First-principles data

r2SCAN meta-GGA gives GdLuO3 (Pnma) a formation energy of -3.75 eV/atom.